According to r²SCAN+rVV10, the reaction (O)2Sn(NMe2)2* + H2O → (O)2Sn(NMe2)(OH)* + HNMe2 (co-reactant's ligand exchange; following O-H* + Sn(NMe2)4 → O-Sn(NMe2)3* + HNMe2 and then O-H* + O-Sn(NMe2)3* → (O)2Sn(NMe2)2* + HNMe2; the grafted Sn is bonded to two O of the surface) on amorphous SiO<sub>2</sub> with 4.1 × 10¹⁴ OH groups/cm² (1.45 nm² cell) (remark: one patch of a glass that a learned potential made) has a Sn-O distance at the transition state (a bond that the reaction forms) of 2.33 Å, a H-O distance at the transition state (a bond that the reaction forms) of 1.73 Å, a H-N distance at the transition state (a bond that the reaction forms) of 1.40 Å, a O-H distance at the transition state (a bond that the reaction breaks, shorter of two) of 0.99 Å, a O-H distance at the transition state (a bond that the reaction breaks, longer of two) of 1.11 Å and a Sn-N distance at the transition state (a bond that the reaction breaks) of 2.11 Å.